DFT results

Q: What does PET-MAD-S 1.6 (machine-learned potential) give for K2RbH2F (I4/mmm, #139) (+0.75% biaxial strain parallel to (001))?
A: The average volume per atom is 22.5 Å^3/atom.

Q: What does PET-OMat-S (machine-learned potential) give for Zn5Mg2Se7 (R3m, #160)?
A: The average volume per atom is 24.6 Å^3/atom.